Computed values

crystal; symmetry; system; functional; result
GaAl3AsSb3; Cm; -; LDA; conduction-band effective mass 0.06 m_e
orthorhombic CuNi; Fdd2, #43; -; PBEsol; V/N 10.8 A^3/atom
tetragonal BaBiNaO6Zr; P42/mmc, #131; -; MACE-MPA-0+D3(BJ) (machine-learned potential); "largest normal-mode wavenumber at the simulation cell's Brillouin-zone center 769.7 cm-1; energy difference ΔE with respect to the F-43m ordered configuration 0.254 meV atom⁻¹"
orthorhombic ordered Sn0.25Si0.75; Pmn21, #31; under +3.6% shear between [010] and [100]; PBEsol; "E_strain 3.261 meV atom⁻¹; shear stress σs 1.251 GPa"